{"compound": "Na₂AsS₃", "space_group": "C2/m, no. 12", "method": "DFT (r2SCAN)", "mean Bader charge (Na) [e]": 0.87, "mean Bader charge (As) [e]": 0.97, "mean Bader charge (S) [e]": -0.90}
{"compound": "La₂MnCo₂", "space_group": "Immm, no. 71", "method": "DFT (r2SCAN)", "mean Bader charge (La) [e]": 1.07, "mean Bader charge (Mn) [e]": -0.10, "mean Bader charge (Co) [e]": -1.03}
{"compound": "NaSrAmWO₆", "space_group": "Cm, no. 8", "method": "DFT (r2SCAN)", "mean Bader charge (Na) [e]": 0.87, "mean Bader charge (Sr) [e]": 1.64, "mean Bader charge (Am) [e]": 2.12, "mean Bader charge (W) [e]": 3.11, "mean Bader charge (O) [e]": -1.29}
{"compound": "Bi₁₂RuO₂₀", "space_group": "I23, no. 197", "method": "DFT (r2SCAN)", "mean Bader charge (Bi) [e]": 1.88, "mean Bader charge (Ru) [e]": 1.63, "mean Bader charge (O) [e]": -1.21}
{"compound": "Sr₃Ni₆Sb₄As₂", "space_group": "Immm, no. 71", "method": "DFT (r2SCAN)", "mean Bader charge (Sr) [e]": 1.39, "mean Bader charge (Ni) [e]": -0.19, "mean Bader charge (Sb) [e]": -0.45, "mean Bader charge (As) [e]": -0.62}
{"compound": "YFeC₂", "space_group": "Cc, no. 9", "method": "DFT (r2SCAN)", "mean Bader charge (Y) [e]": 1.84, "mean Bader charge (Fe) [e]": 0.34, "mean Bader charge (C) [e]": -1.09}
{"compound": "La₆Te₃SeS₂", "space_group": "C2/m, no. 12", "method": "r2SCAN+rVV10", "mean Bader charge (La) [e]": 1.50, "mean Bader charge (Te) [e]": -1.37, "mean Bader charge (Se) [e]": -1.56, "mean Bader charge (S) [e]": -1.66}
{"compound": "CmH2Cl", "space_group": "P-3m1", "method": "r2SCAN+rVV10", "mean Bader charge (Cm) [e]": 1.85, "mean Bader charge (H) [e]": -0.59, "mean Bader charge (Cl) [e]": -0.68}
{"compound": "RbTl₂In₃Br₆", "space_group": "C2/m, no. 12", "method": "r2SCAN+rVV10", "mean Bader charge (Rb) [e]": 0.83, "mean Bader charge (Tl) [e]": 0.66, "mean Bader charge (In) [e]": 0.72, "mean Bader charge (Br) [e]": -0.72}
{"compound": "NiPd₂S₂", "space_group": "Ibam, no. 72", "method": "DFT (r2SCAN)", "mean Bader charge (Ni) [e]": 0.42, "mean Bader charge (Pd) [e]": 0.26, "mean Bader charge (S) [e]": -0.47}
{"compound": "Lu₂Ir₂O₇ pyrochlore", "method": "DFT (r2SCAN)", "mean Bader charge (Lu) [e]": 2.25, "mean Bader charge (Ir) [e]": 1.81, "mean Bader charge (O) [e]": -1.16}
{"compound": "Y2MgRh5B2", "space_group": "P4/mbm", "method": "DFT (r2SCAN)", "mean Bader charge (Y) [e]": 1.69, "mean Bader charge (Mg) [e]": 1.56, "mean Bader charge (Rh) [e]": -0.93, "mean Bader charge (B) [e]": -0.14}
{"compound": "MgZr₃Co₄", "space_group": "R3̄m, no. 166", "method": "DFT (r2SCAN)", "mean Bader charge (Mg) [e]": 1.55, "mean Bader charge (Zr) [e]": 1.37, "mean Bader charge (Co) [e]": -1.41}
{"compound": "Ba₂Ga₂Ge₂P", "space_group": "C2/m, no. 12", "method": "DFT (r2SCAN)", "mean Bader charge (Ba) [e]": 1.28, "mean Bader charge (Ga) [e]": 0.14, "mean Bader charge (Ge) [e]": -0.68, "mean Bader charge (P) [e]": -1.48}
{"compound": "KTlBe2Cl6", "space_group": "C2/c", "method": "r2SCAN+rVV10", "mean Bader charge (K) [e]": 0.88, "mean Bader charge (Tl) [e]": 0.78, "mean Bader charge (Be) [e]": 1.72, "mean Bader charge (Cl) [e]": -0.85}
{"compound": "MgGa₂As₂", "space_group": "P2/m, no. 10", "method": "DFT (r2SCAN)", "mean Bader charge (Mg) [e]": 1.64, "mean Bader charge (Ga) [e]": 0.54, "mean Bader charge (As) [e]": -1.35}
{"compound": "ScZrAu₂", "space_group": "P4/mmm, no. 123", "method": "DFT (r2SCAN)", "mean Bader charge (Sc) [e]": 1.67, "mean Bader charge (Zr) [e]": 1.52, "mean Bader charge (Au) [e]": -1.59}
{"compound": "ZrOSe", "space_group": "P2₁3, no. 198", "method": "DFT (r2SCAN)", "mean Bader charge (Zr) [e]": 2.39, "mean Bader charge (O) [e]": -1.32, "mean Bader charge (Se) [e]": -1.07}
{"compound": "FeNi₁₄Pd", "space_group": "Amm2, no. 38", "method": "DFT (r2SCAN)", "mean Bader charge (Fe) [e]": 0.56, "mean Bader charge (Ni) [e]": -0.01, "mean Bader charge (Pd) [e]": -0.48}
{"compound": "C₅H₅AgO₄", "space_group": "P2₁, no. 4", "method": "r2SCAN+rVV10", "mean Bader charge (Ag) [e]": 0.68, "mean Bader charge (H) [e]": 0.07, "mean Bader charge (C) [e]": 0.76, "mean Bader charge (O) [e]": -1.21}
{"compound": "Rb₂CdFeCl₆", "space_group": "C2/m, no. 12", "method": "r2SCAN+U+rVV10", "mean Bader charge (Rb) [e]": 0.88, "mean Bader charge (Cd) [e]": 1.22, "mean Bader charge (Fe) [e]": 1.37, "mean Bader charge (Cl) [e]": -0.72}
{"compound": "TmMn₂", "space_group": "P6₃/mmc, no. 194", "method": "DFT (r2SCAN)", "mean Bader charge (Tm) [e]": 1.29, "mean Bader charge (Mn) [e]": -0.64}
{"compound": "Ca₂Sc₂CBi₂", "space_group": "I4/mmm, no. 139", "method": "DFT (r2SCAN)", "mean Bader charge (Ca) [e]": 1.39, "mean Bader charge (Sc) [e]": 1.62, "mean Bader charge (C) [e]": -2.26, "mean Bader charge (Bi) [e]": -1.88}
{"compound": "NdPdGa", "space_group": "Pnma", "method": "DFT (r2SCAN)", "mean Bader charge (Nd) [e]": 1.47, "mean Bader charge (Pd) [e]": -1.22, "mean Bader charge (Ga) [e]": -0.25}
{"compound": "NiCu3", "space_group": "P-6m2", "method": "DFT (r2SCAN)", "mean Bader charge (Ni) [e]": -0.06, "mean Bader charge (Cu) [e]": 0.02}
{"compound": "Ba2PtAuZn6", "space_group": "Fm-3m", "method": "DFT (r2SCAN)", "mean Bader charge (Ba) [e]": 1.19, "mean Bader charge (Pt) [e]": -1.42, "mean Bader charge (Au) [e]": -1.31, "mean Bader charge (Zn) [e]": 0.06}
{"compound": "Rh₃GaB", "space_group": "P6₃/mmc, no. 194", "method": "DFT (r2SCAN)", "mean Bader charge (Rh) [e]": -0.30, "mean Bader charge (Ga) [e]": 0.59, "mean Bader charge (B) [e]": 0.32}
{"compound": "V₅Cr", "space_group": "Cmmm, no. 65", "method": "DFT (r2SCAN)", "mean Bader charge (V) [e]": 0.12, "mean Bader charge (Cr) [e]": -0.61}
{"compound": "Li2SrUF8", "space_group": "I-4", "method": "r2SCAN+U", "mean Bader charge (Li) [e]": 0.92, "mean Bader charge (Sr) [e]": 1.73, "mean Bader charge (U) [e]": 2.92, "mean Bader charge (F) [e]": -0.81}
{"compound": "ZrCoP", "space_group": "P2₁/m, no. 11", "method": "DFT (r2SCAN)", "mean Bader charge (Zr) [e]": 1.59, "mean Bader charge (Co) [e]": -0.23, "mean Bader charge (P) [e]": -1.36}
{"compound": "Li₂TeO₃", "space_group": "P1̄, no. 2", "method": "r2SCAN+rVV10", "mean Bader charge (Li) [e]": 0.90, "mean Bader charge (Te) [e]": 2.28, "mean Bader charge (O) [e]": -1.36}
{"compound": "ErGa₃", "space_group": "Pm3̄m, no. 221", "method": "DFT (r2SCAN)", "mean Bader charge (Er) [e]": 1.38, "mean Bader charge (Ga) [e]": -0.46}